Relaxed structures from a DFT study of Nb on Si's site at the C core of the basal 90° Shockley partial in SiC (P63mc)

They can include metastable forms and reference structures, such as a clean host or a free molecule. Learned potentials proposed many of the starting structures, and made any amorphous part.

The defect in the dipole's cell (C448NbSi447, charge -2, net moment 1 μB), relaxed in r2SCAN:
896
Lattice="19.5527 -20.1928 -1.5565 17.7566 20.1928 1.5522 0 0 12.3107" pbc="T T T"
Si 8.839 -2.441 -0.057
C 17.582 -17.965 -0.012
Si 19.378 -17.346 -0.007
C 19.46 -15.45 -0.007
Si 15.944 -14.794 -0.009
Si 21.253 -14.83 -0.008
C 15.972 -12.903 -0.01
C 21.288 -12.924 -0.01
Si 14.208 -12.271 -0.011
Si 19.517 -12.29 -0.01
Si 24.858 -12.313 -0.014
C 14.203 -10.398 -0.013
C 19.521 -10.396 -0.011
C 24.866 -10.397 -0.012
Si 12.427 -9.783 -0.014
Si 17.742 -9.763 -0.012
Si 23.085 -9.758 -0.011
Si 28.434 -9.759 -0.013
C 12.406 -7.91 -0.02
C 17.718 -7.871 -0.014
C 23.075 -7.845 -0.011
C 28.441 -7.828 -0.007
Si 8.879 -7.347 -0.03
Si 14.162 -7.268 -0.017
Si 19.487 -7.24 -0.013
Si 24.856 -7.2 -0.009
Si 30.233 -7.203 -0.015
C 8.877 -5.501 -0.048
C 14.116 -5.393 -0.019
C 19.433 -5.35 -0.013
C 24.827 -5.286 -0.005
C 30.258 -5.286 -0.02
Si 5.403 -4.825 -0.008
Si 10.623 -4.836 -0.031
Si 15.859 -4.737 -0.017
Si 21.197 -4.707 -0.013
Si 32.079 -4.688 -0.01
Si 26.616 -4.618 0.03
C 5.48 -2.953 0.004
C 10.597 -2.985 -0.035
C 15.756 -2.849 -0.015
C 21.084 -2.812 -0.017
C 32.159 -2.782 -0.015
Si 3.791 -2.242 0.022
Si 13.955 -2.233 -0.024
Si 19.261 -2.197 -0.015
Si 24.641 -2.118 0.009
Si 30.373 -2.107 -0.028
C 8.792 -0.668 -0.037
C 13.75 -0.351 -0.006
C 19.06 -0.312 -0.012
C 36.009 -0.305 -0.003
C 26.563 -2.684 0.09
C 4.049 -0.358 0.084
Si 5.997 0.2 0.094
Si 27.172 0.536 0.369
Si 9.318 0.215 1.4
Si 25.081 0.532 1.4
C 20.234 -17.982 1.537
C 22.126 -15.47 1.534
C 16.81 -15.432 1.529
Si 23.931 -14.862 1.528
Si 18.591 -14.81 1.53
C 13.328 -12.882 1.528
C 18.626 -12.912 1.529
C 23.958 -12.943 1.526
Si 16.86 -12.279 1.527
Si 22.184 -12.301 1.529
C 11.549 -10.411 1.526
C 16.859 -10.396 1.526
C 22.192 -10.396 1.528
C 27.541 -10.404 1.527
Si 9.772 -9.807 1.525
Si 15.083 -9.77 1.525
Si 20.41 -9.763 1.528
Si 25.761 -9.756 1.527
C 9.761 -7.946 1.515
C 15.058 -7.887 1.52
C 20.39 -7.862 1.527
C 25.761 -7.831 1.53
Si 11.519 -7.307 1.52
Si 16.818 -7.251 1.523
Si 22.165 -7.227 1.528
Si 27.548 -7.188 1.535
C 6.233 -5.493 1.531
C 11.492 -5.444 1.517
C 16.765 -5.367 1.522
C 22.116 -5.332 1.527
C 27.554 -5.267 1.546
Si 8.005 -4.926 1.5
Si 13.224 -4.766 1.518
Si 18.518 -4.723 1.524
Si 23.889 -4.677 1.531
Si 29.382 -4.655 1.533
C 8.019 -3.118 1.468
C 13.14 -2.88 1.523
C 18.405 -2.831 1.523
C 23.775 -2.783 1.532
C 29.452 -2.758 1.533
Si 11.355 -2.276 1.505
Si 16.595 -2.211 1.523
Si 21.936 -2.176 1.527
Si 33.115 -2.172 1.528
C 11.127 -0.391 1.549
C 16.385 -0.326 1.537
C 21.696 -0.294 1.523
C 33.358 -0.28 1.502
Si 14.547 0.288 1.545
Si 19.895 0.327 1.529
Si 35.162 0.336 1.525
Si 29.926 0.395 1.524
C 8.969 2.116 1.487
C 14.387 2.185 1.537
C 19.73 2.219 1.533
C 24.915 2.383 1.548
Si 5.205 2.773 1.545
Si 10.755 2.764 1.517
Si 16.154 2.821 1.535
Si 21.472 2.862 1.534
Si 31.862 2.895 1.545
C 5.261 4.688 1.543
C 10.697 4.673 1.533
C 16.075 4.715 1.538
C 21.401 4.745 1.542
C 31.924 4.781 1.544
Si 7.068 5.311 1.522
Si 12.476 5.321 1.534
Si 17.842 5.354 1.539
Si 23.15 5.399 1.549
Si 28.43 5.458 1.548
C 7.082 7.237 1.536
C 12.451 7.236 1.538
C 17.803 7.25 1.542
C 23.121 7.276 1.547
C 28.429 7.321 1.543
Si 10.66 7.859 1.539
Si 16.017 7.871 1.542
Si 21.343 7.882 1.544
Si 26.653 7.914 1.549
C 10.661 9.78 1.544
C 16.008 9.767 1.545
C 21.327 9.756 1.543
C 26.644 9.771 1.54
Si 14.231 10.407 1.546
Si 19.557 10.392 1.544
Si 24.867 10.379 1.542
C 24.863 12.242 1.54
C 14.25 12.313 1.549
C 19.566 12.28 1.547
Si 16.039 12.931 1.549
Si 21.343 12.891 1.546
C 21.38 14.767 1.55
C 2.877 -2.881 1.551
Si 6.354 -2.38 1.561
Si 27.66 -2.093 1.607
C 1.337 -0.321 1.557
Si 3.157 0.291 1.569
C 3.362 2.186 1.557
C 30.086 2.288 1.558
Si 26.666 2.989 1.601
C 26.669 4.843 1.573
C 16.091 14.824 1.552
Si 17.889 15.448 1.553
C 17.998 17.342 1.56
Si 16.255 17.994 1.555
C 28.156 -0.239 1.737
C 6.725 -0.549 1.811
C 8.236 -0.55 2.638
C 8.875 -5.51 3.047
Si 10.604 -4.825 3.047
C 10.557 -2.935 3.05
Si 8.779 -2.374 2.958
Si 24.682 -2.122 3.041
C 24.414 -0.239 2.996
C 30.819 -0.248 3.015
Si 22.558 0.357 3.041
Si 7.944 2.725 3.009
C 7.957 4.652 3.047
C 17.576 -17.964 3.068
Si 19.374 -17.344 3.073
C 19.457 -15.449 3.071
Si 15.954 -14.781 3.069
Si 21.25 -14.828 3.071
C 15.979 -12.896 3.068
C 21.286 -12.923 3.068
Si 14.211 -12.273 3.068
Si 19.515 -12.29 3.068
Si 24.859 -12.316 3.064
C 14.206 -10.401 3.065
C 19.52 -10.396 3.067
C 24.868 -10.399 3.066
Si 12.43 -9.788 3.062
Si 17.741 -9.765 3.065
Si 23.086 -9.759 3.067
Si 28.434 -9.759 3.067
C 12.412 -7.92 3.054
C 17.716 -7.872 3.063
C 23.075 -7.846 3.067
C 28.441 -7.827 3.075
Si 8.881 -7.355 3.059
Si 14.166 -7.274 3.057
Si 19.485 -7.241 3.065
Si 24.857 -7.201 3.068
Si 30.233 -7.204 3.077
C 14.123 -5.399 3.053
C 19.431 -5.352 3.064
C 24.83 -5.29 3.067
C 30.259 -5.286 3.085
Si 5.397 -4.833 3.079
Si 15.863 -4.74 3.06
Si 21.195 -4.709 3.065
Si 32.085 -4.695 3.076
Si 26.62 -4.621 3.075
C 5.468 -2.96 3.1
C 15.761 -2.849 3.062
C 21.078 -2.817 3.063
C 32.178 -2.801 3.08
C 26.571 -2.689 3.077
Si 3.77 -2.256 3.094
Si 13.961 -2.239 3.064
Si 19.257 -2.199 3.062
Si 30.411 -2.11 3.07
C 3.954 -0.358 3.123
C 13.699 -0.358 3.112
C 19.048 -0.315 3.059
C 35.993 -0.303 3.077
Si 11.818 0.226 3.143
Si 0.501 0.318 3.095
Si 17.243 0.312 3.064
Si 32.563 0.361 3.053
C 6.07 2.124 3.086
C 11.669 2.13 3.083
C 17.077 2.206 3.069
C 22.36 2.243 3.075
C 32.713 2.256 3.077
C 27.53 2.376 3.147
Si 2.498 2.822 3.097
Si 13.455 2.785 3.078
Si 18.828 2.841 3.07
Si 24.075 2.926 3.098
Si 34.49 2.871 3.078
Si 29.28 2.999 3.093
C 13.384 4.688 3.076
C 18.747 4.729 3.076
C 24.035 4.796 3.099
C 29.304 4.85 3.083
Si 9.763 5.281 3.068
Si 15.161 5.336 3.077
Si 20.504 5.37 3.079
Si 25.786 5.441 3.106
Si 31.074 5.438 3.083
C 9.763 7.216 3.077
C 15.127 7.242 3.08
C 20.466 7.257 3.082
C 25.772 7.306 3.091
Si 7.981 7.864 3.076
Si 13.336 7.863 3.08
Si 18.686 7.875 3.081
Si 23.996 7.898 3.086
Si 29.313 7.921 3.082
C 13.334 9.772 3.084
C 18.672 9.761 3.083
C 23.982 9.761 3.081
Si 11.554 10.422 3.083
Si 16.899 10.399 3.083
Si 22.208 10.38 3.083
C 11.567 12.348 3.086
C 16.915 12.296 3.086
C 22.206 12.253 3.085
Si 23.98 12.848 3.081
Si 18.697 12.915 3.087
Si 13.365 12.954 3.086
C 18.746 14.802 3.091
C 13.407 14.854 3.087
Si 20.534 15.422 3.091
Si 15.219 15.468 3.089
C 15.322 17.366 3.091
Si 18.907 17.976 3.1
Si 5.753 0.225 3.172
Si 27.878 0.564 3.443
Si 8.294 0.202 4.372
C 8.039 -3.027 4.537
Si 29.971 0.541 4.473
C 8.788 2.08 4.538
C 20.232 -17.98 4.613
C 22.124 -15.467 4.611
C 16.808 -15.434 4.608
Si 23.929 -14.858 4.609
Si 18.59 -14.811 4.611
C 13.326 -12.89 4.607
C 18.626 -12.913 4.608
C 23.958 -12.941 4.604
Si 16.86 -12.28 4.607
Si 22.184 -12.3 4.607
C 11.553 -10.413 4.603
C 16.859 -10.396 4.605
C 22.192 -10.396 4.606
C 27.54 -10.406 4.603
Si 9.775 -9.816 4.602
Si 15.083 -9.77 4.603
Si 20.41 -9.762 4.605
Si 25.762 -9.756 4.606
C 9.767 -7.961 4.592
C 15.058 -7.887 4.599
C 20.391 -7.86 4.604
C 25.759 -7.829 4.608
Si 11.523 -7.319 4.589
Si 16.819 -7.252 4.601
Si 22.168 -7.224 4.605
Si 27.543 -7.178 4.614
C 6.248 -5.482 4.607
C 11.5 -5.458 4.579
C 16.766 -5.368 4.6
C 22.123 -5.326 4.604
C 27.532 -5.242 4.625
Si 8.011 -4.881 4.577
Si 13.238 -4.789 4.596
Si 18.52 -4.725 4.602
Si 23.901 -4.67 4.604
Si 29.337 -4.604 4.61
C 2.868 -2.876 4.63
C 13.173 -2.912 4.598
C 18.409 -2.833 4.602
C 23.809 -2.768 4.595
C 29.335 -2.629 4.606
Si 11.398 -2.358 4.614
Si 6.356 -2.313 4.633
Si 16.604 -2.214 4.601
Si 21.948 -2.175 4.595
Si 33.124 -2.173 4.611
C 1.342 -0.321 4.645
C 16.413 -0.328 4.603
C 21.699 -0.295 4.57
C 33.356 -0.281 4.608
Si 14.598 0.291 4.611
Si 19.898 0.326 4.587
Si 35.157 0.337 4.619
Si 25.121 0.384 4.596
C 3.367 2.183 4.644
C 14.408 2.186 4.607
C 19.728 2.219 4.606
C 24.962 2.282 4.63
C 30.144 2.391 4.621
Si 10.683 2.68 4.6
Si 5.208 2.772 4.644
Si 16.166 2.825 4.608
Si 21.467 2.862 4.611
Si 31.896 2.937 4.619
C 10.658 4.624 4.611
C 5.26 4.684 4.627
C 16.079 4.717 4.613
C 21.399 4.747 4.617
C 26.667 4.83 4.649
C 31.944 4.809 4.62
Si 7.069 5.293 4.604
Si 12.455 5.296 4.613
Si 17.845 5.355 4.615
Si 23.144 5.412 4.625
Si 28.43 5.446 4.631
C 7.084 7.226 4.613
C 12.44 7.221 4.616
C 17.804 7.251 4.619
C 23.117 7.284 4.624
C 28.429 7.313 4.623
Si 10.655 7.857 4.616
Si 16.017 7.871 4.618
Si 21.341 7.884 4.622
Si 26.654 7.911 4.627
C 10.66 9.778 4.62
C 16.008 9.767 4.621
C 21.326 9.758 4.622
C 26.645 9.767 4.618
Si 14.231 10.407 4.621
Si 19.556 10.392 4.622
Si 24.868 10.375 4.621
C 24.863 12.238 4.619
C 14.249 12.314 4.624
C 19.565 12.279 4.625
Si 16.038 12.931 4.625
Si 21.341 12.889 4.625
C 16.089 14.824 4.628
C 21.375 14.765 4.63
Si 17.886 15.449 4.63
C 17.992 17.346 4.636
Si 16.248 17.994 4.632
Si 27.38 -2.065 4.672
C 6.544 -0.416 4.732
Si 3.166 0.29 4.675
Si 26.672 2.971 4.674
C 11.02 -0.528 4.797
C 26.896 -0.234 4.797
C 9.488 -0.559 5.522
Si 8.959 -2.388 6.002
C 17.581 -17.965 6.145
C 19.46 -15.45 6.15
Si 15.944 -14.794 6.146
C 15.973 -12.904 6.145
C 21.287 -12.923 6.147
Si 14.209 -12.272 6.144
Si 19.517 -12.29 6.146
Si 24.859 -12.315 6.143
C 14.205 -10.4 6.142
C 19.521 -10.396 6.144
C 24.867 -10.399 6.144
Si 12.429 -9.788 6.141
Si 17.742 -9.764 6.143
Si 23.085 -9.759 6.145
Si 28.434 -9.759 6.142
C 12.41 -7.917 6.136
C 17.718 -7.871 6.141
C 23.075 -7.846 6.145
C 28.441 -7.828 6.148
Si 8.882 -7.364 6.126
Si 14.166 -7.276 6.14
Si 19.487 -7.241 6.142
Si 24.856 -7.2 6.147
Si 30.233 -7.203 6.139
C 8.887 -5.524 6.103
C 14.125 -5.402 6.139
C 19.434 -5.351 6.141
C 30.257 -5.286 6.135
Si 10.636 -4.884 6.136
Si 5.395 -4.831 6.142
Si 15.867 -4.743 6.14
Si 21.198 -4.708 6.141
Si 32.079 -4.688 6.145
C 10.646 -3.055 6.139
C 5.458 -2.957 6.143
C 15.773 -2.854 6.141
C 21.087 -2.813 6.137
C 32.159 -2.782 6.141
Si 13.983 -2.246 6.142
Si 19.265 -2.198 6.138
Si 30.373 -2.107 6.127
C 19.071 -0.313 6.135
C 24.236 -0.263 6.099
C 30.64 -0.215 6.08
Si 17.259 0.313 6.141
Si 22.491 0.348 6.122
Si 32.497 0.372 6.126
C 11.701 2.129 6.128
C 17.081 2.206 6.146
C 22.35 2.243 6.146
Si 7.958 2.714 6.125
Si 13.473 2.798 6.139
Si 18.832 2.84 6.148
C 7.963 4.647 6.142
C 13.391 4.695 6.149
Si 9.764 5.283 6.149
Si 19.377 -17.345 6.153
Si 21.253 -14.83 6.152
C 24.827 -5.286 6.15
Si 26.616 -4.618 6.186
C 26.563 -2.684 6.245
Si 3.77 -2.249 6.174
Si 24.641 -2.118 6.164
C 4.017 -0.357 6.231
C 13.799 -0.358 6.15
C 36.001 -0.304 6.152
Si 11.993 0.23 6.186
Si 0.492 0.32 6.172
C 6.097 2.13 6.201
C 32.7 2.257 6.157
C 27.518 2.352 6.226
Si 2.494 2.827 6.178
Si 24.069 2.93 6.152
Si 29.272 2.947 6.176
Si 34.486 2.867 6.161
C 18.749 4.728 6.154
C 24.032 4.798 6.157
C 29.297 4.819 6.169
Si 15.166 5.341 6.151
Si 20.506 5.369 6.157
Si 25.786 5.439 6.18
Si 31.068 5.426 6.161
C 9.763 7.217 6.154
C 15.129 7.244 6.156
C 20.467 7.256 6.16
C 25.772 7.304 6.168
Si 7.982 7.862 6.154
Si 13.338 7.863 6.154
Si 18.686 7.876 6.158
Si 23.995 7.896 6.164
Si 29.314 7.92 6.16
C 13.336 9.77 6.157
C 18.672 9.761 6.16
C 23.982 9.758 6.16
Si 11.557 10.418 6.159
Si 16.898 10.399 6.16
Si 22.21 10.382 6.161
C 11.573 12.336 6.164
C 16.914 12.297 6.163
C 22.211 12.257 6.162
Si 18.695 12.915 6.164
Si 23.987 12.853 6.159
Si 13.367 12.951 6.165
C 18.743 14.803 6.168
C 13.413 14.85 6.169
Si 20.529 15.423 6.17
Si 15.221 15.467 6.168
C 15.327 17.364 6.172
Si 18.9 17.977 6.18
Si 5.894 0.221 6.306
Si 27.171 0.536 6.524
Si 9.416 0.179 7.358
C 8.039 -3.073 7.523
Si 8.014 -4.901 7.62
Si 25.08 0.531 7.555
C 8.991 2.094 7.591
C 20.236 -17.983 7.694
C 22.128 -15.471 7.692
C 16.81 -15.432 7.685
Si 23.935 -14.863 7.69
Si 18.591 -14.81 7.686
C 13.329 -12.882 7.684
C 18.626 -12.912 7.685
C 23.959 -12.943 7.684
Si 16.86 -12.28 7.683
Si 22.185 -12.301 7.685
C 11.551 -10.412 7.683
C 16.86 -10.396 7.681
C 22.192 -10.396 7.684
C 27.542 -10.404 7.681
Si 9.773 -9.81 7.682
Si 15.083 -9.771 7.682
Si 20.41 -9.763 7.683
Si 25.762 -9.756 7.683
C 9.763 -7.951 7.673
C 15.059 -7.889 7.679
C 20.389 -7.862 7.682
C 25.761 -7.831 7.685
Si 11.525 -7.321 7.681
Si 16.82 -7.252 7.68
Si 22.165 -7.227 7.683
Si 27.547 -7.187 7.691
C 6.241 -5.485 7.676
C 11.504 -5.466 7.681
C 16.769 -5.369 7.679
C 22.117 -5.332 7.683
C 27.554 -5.266 7.702
Si 13.233 -4.777 7.678
Si 18.522 -4.725 7.68
Si 23.889 -4.677 7.686
Si 29.382 -4.655 7.688
C 2.869 -2.883 7.703
C 13.168 -2.891 7.68
C 18.415 -2.833 7.678
C 23.775 -2.783 7.687
C 29.452 -2.758 7.689
Si 6.347 -2.386 7.678
Si 11.393 -2.299 7.67
Si 16.611 -2.213 7.681
Si 21.937 -2.177 7.682
Si 33.114 -2.172 7.685
C 11.192 -0.412 7.706
C 1.325 -0.321 7.709
C 16.429 -0.327 7.679
C 21.697 -0.295 7.679
C 33.357 -0.28 7.658
Si 3.139 0.293 7.732
Si 14.618 0.293 7.691
Si 19.896 0.326 7.685
Si 35.161 0.336 7.683
Si 29.927 0.395 7.68
C 3.359 2.188 7.716
C 14.406 2.191 7.68
C 19.73 2.219 7.688
C 30.086 2.288 7.714
C 24.915 2.383 7.704
Si 5.203 2.782 7.723
Si 10.77 2.763 7.669
Si 16.165 2.827 7.685
Si 21.472 2.861 7.69
Si 31.862 2.894 7.701
C 5.259 4.692 7.703
C 10.7 4.674 7.683
C 16.081 4.72 7.689
C 21.401 4.745 7.697
C 26.669 4.843 7.729
C 31.925 4.78 7.7
Si 7.07 5.302 7.683
Si 12.479 5.324 7.691
Si 17.845 5.356 7.692
Si 23.15 5.399 7.705
Si 28.43 5.457 7.704
C 7.083 7.232 7.69
C 12.452 7.238 7.695
C 17.805 7.251 7.696
C 23.121 7.275 7.703
C 28.43 7.32 7.698
Si 10.66 7.859 7.693
Si 16.019 7.873 7.695
Si 21.344 7.882 7.699
Si 26.653 7.911 7.705
C 10.661 9.78 7.697
C 16.009 9.768 7.698
C 21.327 9.756 7.699
C 26.644 9.767 7.697
Si 14.231 10.407 7.698
Si 19.557 10.391 7.7
Si 24.867 10.374 7.698
C 24.863 12.235 7.695
C 14.249 12.313 7.702
C 19.565 12.279 7.702
Si 16.038 12.93 7.703
Si 21.341 12.889 7.701
C 16.089 14.823 7.707
C 21.375 14.765 7.704
Si 17.885 15.447 7.709
C 17.991 17.342 7.716
Si 16.249 17.994 7.711
Si 27.66 -2.093 7.762
Si 26.666 2.989 7.756
C 6.711 -0.557 7.865
C 28.156 -0.239 7.893
C 8.225 -0.592 8.492
Si 8.791 -2.358 9.052
C 17.577 -17.964 9.224
Si 19.375 -17.345 9.229
C 19.457 -15.449 9.226
Si 15.954 -14.781 9.224
Si 21.251 -14.829 9.227
C 15.979 -12.896 9.223
C 21.286 -12.923 9.224
Si 14.211 -12.273 9.224
Si 19.516 -12.29 9.224
Si 24.864 -12.318 9.219
C 14.206 -10.401 9.222
C 19.521 -10.396 9.222
C 24.869 -10.4 9.222
Si 12.43 -9.788 9.221
Si 17.742 -9.765 9.221
Si 23.087 -9.76 9.222
Si 28.435 -9.758 9.222
C 12.413 -7.921 9.218
C 17.717 -7.873 9.22
C 23.075 -7.846 9.222
C 28.441 -7.827 9.23
Si 8.878 -7.342 9.207
Si 14.166 -7.272 9.217
Si 19.486 -7.241 9.221
Si 24.857 -7.201 9.223
Si 30.233 -7.203 9.232
C 8.87 -5.491 9.183
C 14.125 -5.398 9.215
C 19.432 -5.352 9.221
C 24.83 -5.289 9.223
C 30.26 -5.286 9.24
Si 5.398 -4.834 9.224
Si 10.607 -4.819 9.198
Si 15.866 -4.739 9.218
Si 21.196 -4.709 9.221
Si 32.085 -4.695 9.231
Si 26.62 -4.621 9.23
C 5.472 -2.973 9.225
C 10.558 -2.944 9.18
C 15.772 -2.851 9.219
C 21.079 -2.817 9.22
C 32.179 -2.801 9.236
C 26.571 -2.688 9.233
Si 3.778 -2.251 9.238
Si 13.978 -2.229 9.221
Si 19.26 -2.199 9.221
Si 24.682 -2.122 9.197
Si 30.411 -2.111 9.226
C 13.794 -0.347 9.217
C 19.053 -0.315 9.218
C 35.994 -0.303 9.235
C 24.413 -0.239 9.153
C 30.818 -0.248 9.171
Si 17.251 0.312 9.225
Si 22.555 0.357 9.199
Si 32.563 0.361 9.209
C 6.102 2.116 9.237
C 11.708 2.16 9.213
C 17.077 2.207 9.225
C 22.358 2.243 9.231
C 32.712 2.256 9.234
Si 7.987 2.699 9.175
Si 13.475 2.804 9.224
Si 18.828 2.842 9.226
Si 34.49 2.87 9.235
Si 29.28 2.999 9.248
C 7.976 4.646 9.196
C 13.401 4.706 9.228
C 18.748 4.73 9.231
C 29.304 4.85 9.239
Si 9.778 5.29 9.224
Si 15.17 5.345 9.23
Si 20.504 5.37 9.235
Si 31.074 5.437 9.238
C 9.768 7.223 9.23
C 15.134 7.249 9.234
C 20.467 7.258 9.237
C 25.772 7.305 9.248
Si 7.985 7.863 9.231
Si 13.343 7.872 9.234
Si 18.686 7.876 9.236
Si 23.995 7.898 9.242
Si 29.313 7.92 9.238
C 13.336 9.778 9.236
C 18.672 9.762 9.238
C 23.982 9.76 9.238
Si 11.555 10.424 9.237
Si 16.899 10.399 9.238
Si 22.209 10.382 9.238
C 11.567 12.349 9.241
C 16.914 12.296 9.241
C 22.209 12.255 9.239
Si 18.696 12.915 9.242
Si 23.984 12.853 9.233
Si 13.365 12.954 9.24
C 18.744 14.801 9.246
C 13.407 14.854 9.242
Si 20.531 15.42 9.246
Si 15.218 15.468 9.246
C 15.321 17.366 9.248
C 3.959 -0.36 9.252
Si 5.802 0.206 9.301
Si 0.504 0.317 9.256
Si 11.945 0.251 9.253
C 27.53 2.376 9.303
Si 2.502 2.82 9.259
Si 24.074 2.926 9.254
C 24.035 4.796 9.255
Si 25.786 5.441 9.262
Si 18.902 17.976 9.255
Si 27.877 0.564 9.598
Nb 8.76 0.118 10.566
Si 29.97 0.541 10.629
C 9.762 -7.947 10.745
Si 11.519 -7.305 10.747
C 11.492 -5.443 10.737
Si 8.01 -4.864 10.717
Si 13.226 -4.766 10.748
C 8.037 -3.009 10.671
C 13.145 -2.891 10.745
Si 11.355 -2.258 10.729
C 11.158 -0.425 10.722
C 21.697 -0.295 10.729
Si 19.893 0.326 10.748
C 8.922 2.24 10.728
Si 10.74 2.754 10.745
C 20.236 -17.981 10.766
C 22.128 -15.47 10.764
C 16.808 -15.434 10.764
Si 23.934 -14.863 10.758
Si 18.59 -14.811 10.765
C 13.325 -12.888 10.763
C 18.625 -12.913 10.763
C 23.96 -12.943 10.758
Si 16.86 -12.279 10.763
Si 22.186 -12.301 10.761
C 11.55 -10.41 10.759
C 16.859 -10.395 10.761
C 22.192 -10.396 10.761
C 27.541 -10.405 10.758
Si 9.773 -9.807 10.757
Si 15.083 -9.768 10.76
Si 20.411 -9.763 10.761
Si 25.762 -9.755 10.761
C 15.058 -7.885 10.757
C 20.391 -7.861 10.76
C 25.759 -7.829 10.763
Si 16.819 -7.251 10.758
Si 22.168 -7.224 10.761
Si 27.543 -7.178 10.769
C 6.247 -5.475 10.759
C 16.766 -5.368 10.758
C 22.123 -5.326 10.76
C 27.532 -5.242 10.781
Si 18.519 -4.724 10.759
Si 23.901 -4.67 10.76
Si 29.337 -4.604 10.765
C 2.885 -2.875 10.784
C 18.408 -2.833 10.76
C 23.809 -2.768 10.751
C 29.334 -2.629 10.761
Si 6.342 -2.305 10.763
Si 16.602 -2.212 10.76
Si 21.948 -2.174 10.753
Si 33.126 -2.173 10.767
Si 27.379 -2.065 10.828
C 6.506 -0.476 10.801
C 1.358 -0.322 10.799
C 16.413 -0.327 10.765
C 33.358 -0.281 10.764
Si 3.201 0.281 10.825
Si 14.592 0.293 10.766
Si 35.16 0.337 10.776
Si 25.121 0.384 10.752
C 3.383 2.178 10.796
C 14.405 2.192 10.764
C 19.725 2.219 10.764
C 24.962 2.282 10.785
C 30.144 2.391 10.777
Si 5.236 2.754 10.794
Si 16.163 2.827 10.766
Si 21.465 2.862 10.767
Si 31.895 2.938 10.774
Si 26.672 2.971 10.83
C 5.272 4.676 10.781
C 10.705 4.683 10.763
C 16.082 4.72 10.769
C 21.398 4.747 10.773
C 26.667 4.83 10.804
C 31.944 4.809 10.775
Si 7.083 5.285 10.759
Si 12.479 5.328 10.767
Si 17.846 5.356 10.771
Si 23.144 5.412 10.781
Si 28.43 5.447 10.787
C 7.089 7.224 10.767
C 12.456 7.243 10.771
C 17.805 7.252 10.774
C 23.117 7.284 10.78
C 28.429 7.314 10.779
Si 10.663 7.862 10.77
Si 16.02 7.874 10.774
Si 21.341 7.885 10.777
Si 26.653 7.912 10.783
C 10.661 9.783 10.775
C 16.009 9.769 10.777
C 21.326 9.759 10.777
C 26.644 9.768 10.775
Si 14.231 10.409 10.777
Si 19.556 10.392 10.778
Si 24.868 10.379 10.776
C 24.863 12.243 10.772
C 14.249 12.316 10.779
C 19.565 12.279 10.78
Si 16.038 12.931 10.78
Si 21.341 12.889 10.779
C 16.09 14.825 10.784
C 21.376 14.763 10.782
Si 17.888 15.449 10.786
C 17.995 17.345 10.794
Si 16.25 17.994 10.79
C 26.895 -0.234 10.952
C 30.64 -0.215 12.235
C 24.236 -0.263 12.255
Si 11.901 0.248 12.262
Si 0.504 0.318 12.325
Si 17.24 0.312 12.306
Si 22.491 0.348 12.279
Si 32.497 0.372 12.281
C 6.134 2.119 12.346
C 11.695 2.158 12.289
C 17.073 2.206 12.307
C 22.35 2.243 12.302
C 32.7 2.258 12.312
Si 7.992 2.724 12.277
Si 2.502 2.822 12.325
Si 13.466 2.8 12.299
Si 18.827 2.839 12.306
Si 24.069 2.931 12.307
Si 29.272 2.947 12.331
Si 34.486 2.868 12.316
C 7.975 4.664 12.308
C 13.396 4.702 12.306
C 18.747 4.728 12.311
C 24.032 4.798 12.313
C 29.297 4.819 12.324
Si 9.778 5.296 12.3
Si 15.167 5.342 12.308
Si 20.504 5.369 12.313
Si 25.786 5.44 12.336
Si 31.067 5.427 12.316
C 9.769 7.227 12.309
C 15.133 7.247 12.312
C 20.466 7.256 12.315
C 25.772 7.305 12.324
Si 7.984 7.863 12.308
Si 13.343 7.87 12.311
Si 18.686 7.876 12.315
Si 23.995 7.898 12.319
Si 29.313 7.922 12.316
C 13.338 9.775 12.316
C 18.672 9.761 12.316
C 23.983 9.761 12.315
Si 11.557 10.419 12.316
Si 16.899 10.4 12.317
Si 22.21 10.384 12.316
C 11.573 12.338 12.32
C 16.915 12.297 12.319
C 22.212 12.259 12.317
Si 18.697 12.916 12.32
Si 23.988 12.86 12.313
Si 13.368 12.951 12.321
C 18.747 14.804 12.324
C 13.414 14.85 12.325
Si 20.536 15.425 12.324
Si 15.222 15.467 12.324
C 15.329 17.364 12.328
Si 18.914 17.978 12.335
C 27.518 2.352 12.381
